Simulation summary

Calculations on CdSe (space group P4/nmm) with r2SCAN+D4 yield a second-order elastic constant C44 of 17.88 GPa.
With EAM (force field), we obtain for Fe3Ni2 (space group R-3m) a second-order elastic constant C44 of 45.98 GPa.
Calculations on N6Nb5Ta (space group P-62m) with PET-OMAD-S (machine-learned potential) yield a second-order elastic constant C44 of 192.6 GPa, a Poisson's ratio (Hill) of 0.256, a polycrystalline P-wave velocity of 7.398 km s⁻¹, a polycrystalline transverse sound velocity of 4.238 km s⁻¹ and a Debye temperature from elastic constants of 641.2 K.
With PBE+D3(BJ), we obtain for arsenic triiodide (space group R-3) a second-order elastic constant C44 of 6.58 GPa.
Calculations on HfTi2N3 (space group P-3m1) with SevenNet-l3i5 (machine-learned potential) yield a second-order elastic constant C44 of 152.8 GPa.
Calculations on CdPbSe2 (space group R-3m) with PET-OMAD-S (machine-learned potential) yield a second-order elastic constant C44 of 29.05 GPa, a Poisson's ratio (Hill) of 0.315, a polycrystalline P-wave velocity of 3.366 km s⁻¹, a polycrystalline transverse sound velocity of 1.748 km s⁻¹ and a Debye temperature from elastic constants of 198.7 K.
Calculations on ordered Hg0.5Zn0.5Se0.5Te0.5 (space group P3m1) with PBE yield a second-order elastic constant C44 of 14.43 GPa, a Poisson's ratio (Hill) of 0.323, a polycrystalline P-wave velocity of 3.153 km s⁻¹, a polycrystalline transverse sound velocity of 1.611 km s⁻¹ and a Debye temperature from elastic constants of 172.9 K.
Calculations on CIn2Te (space group R3m) with PET-OMat-S (machine-learned potential) yield a second-order elastic constant C44 of 5.73 GPa and a Poisson's ratio (Hill) of 0.331.
Calculations on ordered Zr0.2Ti0.8N (space group I4/m) with PET-OMAD-S (machine-learned potential) yield a second-order elastic constant C44 of 109.4 GPa, a Poisson's ratio (Hill) of 0.256, a polycrystalline P-wave velocity of 8.646 km s⁻¹, a polycrystalline transverse sound velocity of 4.950 km s⁻¹ and a Debye temperature from elastic constants of 763.9 K.
Calculations on Pd2LiBi (space group P4/mmm) with PBEsol yield a second-order elastic constant C44 of 30.85 GPa.
With PET-MAD-S 1.6 (machine-learned potential), we obtain for Zr3Ru3VSi2 (space group P-62m) a second-order elastic constant C44 of 92.97 GPa and a highest Γ-point phonon frequency of the simulation cell of 365.9 cm-1.
With MACE-MPA-0 (machine-learned potential), we obtain for ordered In0.5GaAl0.5O3 (space group R3) a second-order elastic constant C44 of 72.32 GPa, a highest Γ-point phonon frequency of the simulation cell of 644.2 cm-1, an In3AlO6–Ga3AlO6 mixing energy (R3 endmembers as reference) of 14.95 meV per atom, a Poisson's ratio (Hill) of 0.307, a polycrystalline P-wave velocity of 7.013 km s⁻¹ and a polycrystalline transverse sound velocity of 3.704 km s⁻¹.
With MACE-MPA-0 (machine-learned potential), we obtain for LiInO2 (space group R-3m) a second-order elastic constant C44 of 29.46 GPa, a Poisson's ratio (Hill) of 0.302, a polycrystalline P-wave velocity of 5.171 km s⁻¹, a polycrystalline transverse sound velocity of 2.752 km s⁻¹ and a Debye temperature from elastic constants of 407.8 K.
With MACE-MPA-0 (machine-learned potential), we obtain for ordered NiGe0.5Si0.5 (space group Pmm2) a second-order elastic constant C44 of 75.00 GPa and a Poisson's ratio (Hill) of 0.344.
Calculations on As3Ca2Rb5 (space group I4/mmm) with PBE (remark: doubtful) yield a second-order elastic constant C44 of 8.89 GPa, a Poisson's ratio (Hill) of 0.246, a polycrystalline P-wave velocity of 3.148 km s⁻¹, a polycrystalline transverse sound velocity of 1.828 km s⁻¹ and a Debye temperature from elastic constants of 180.5 K.
With MACE-MPA-0 (machine-learned potential), we obtain for ordered Na0.5Li0.5Ta0.5Nb0.5O3 (space group R3) a second-order elastic constant C44 of 47.61 GPa, a highest Γ-point phonon frequency of the simulation cell of 896.0 cm-1, a Li2TaNbO6–Na2TaNbO6 mixing energy (R3 endmembers as reference) of 17.70 meV per atom, a Poisson's ratio (Hill) of 0.259, a polycrystalline P-wave velocity of 5.562 km s⁻¹ and a polycrystalline transverse sound velocity of 3.173 km s⁻¹.